Calculated properties

CuZnF4 (space group Cmmm) / r²SCAN shifted to the HSE06 gap / threshold energy for direct absorption of 1 per micrometer 4.10 eV / calculated absorption onset relative to the band gap 0.12 eV / threshold energy for direct absorption of 10 per micrometer 5.44 eV / direct contribution to the absorption coefficient at 589 nm 0.00 per μm / ideal solar cell efficiency for a 0.5 μm thick absorber with direct absorption only 0.0 %
PdTi₃Zn₂ (space group P4mm) / r²SCAN / closest Pd–Zn contact distance 2.67 Å / closest Ti–Pd contact distance 2.67 Å / closest Ti–Zn contact distance 2.71 Å
HfTa5Nb4 (space group P4/mmm) / r²SCAN / density of states at the Fermi level 1.32 per eV per atom
Al₇Au₂Mg₃ (space group R-3m) / r²SCAN / mean Bader charge on magnesium atoms 1.57 e / mean Bader charge on gold atoms -2.63 e / mean Bader charge on aluminum atoms 0.08 e